First-principles data

Compound  Symmetry  System  Theory  Remark  Ionisation energy [eV]
CaCrLaMoO6(010) surface  Pc, monoclinic  -  r2SCAN  -  4.03
tetraboron carbide (B4C)  Cm, monoclinic  (010) slab  r2SCAN  -  5.53
Ba2Sb2Zn(010) surface  Ibam, orthorhombic  -  r2SCAN+rVV10  -  2.98
Bi2Sn2Te5  P-3m1  (0001) surface  r2SCAN  -  5.08
ScSbS3  P21/m  (001) surface  r2SCAN  -  5.83
BiS3Sb(100) surface  Pnma, orthorhombic  -  r2SCAN+rVV10  -  5.81
Na2ZnSi2O6  C2/c  (010) surface  r2SCAN  -  5.28
GeSe4Sr2(110) surface  Ama2, orthorhombic  -  r2SCAN  -  6.03
Br2GeNd2(0001) surface  P-3m1, trigonal  -  r2SCAN+rVV10  4f levels left out  4.89
ordered InAs0.5P0.5(112) surface  P-4m2, tetragonal  -  r2SCAN+rVV10  -  5.24
Al2GeN4Zn(010) surface  Pmn21, orthorhombic  -  r2SCAN+rVV10  -  5.52
monoclinic hafnium molybdate(110) surface  C2/c, monoclinic  -  r2SCAN  -  9.23
Cu2MgSnTe4(001) surface  I-42m, tetragonal  -  r2SCAN  -  4.93
TeO3  R-3c  (21-31) surface  r2SCAN+rVV10  -  6.35
AlNO2Zn2(100) surface  Cmc21, orthorhombic  -  r2SCAN  -  5.79
monazite-type terbium(III) phosphate(011) surface  -  -  r2SCAN  4f levels left out  7.47
holmium orthoaluminate (HoAlO3)  Pnma, orthorhombic  (121) slab  r2SCAN+rVV10  4f levels left out  6.74
K2O4Zn3(110) surface  C2/c, monoclinic  -  r2SCAN  -  3.09
AgZnGaSe3  Cm  (010) surface  r2SCAN+rVV10  -  5.85
M'-type yttrium orthotantalate(010) surface  -  -  r2SCAN  -  7.87
tetragonal silver gallium disulfide(110) surface  -  -  r2SCAN  -  6.25
ordered Sr0.8Ca0.2O(31-2) surface  C2/m, monoclinic  -  r2SCAN  -  3.79
K2S2Te(110) surface  Cmc21, orthorhombic  -  r2SCAN+rVV10  -  4.08
CoO8Ta2Zn2(100) surface  C2/c, monoclinic  -  r2SCAN  -  4.28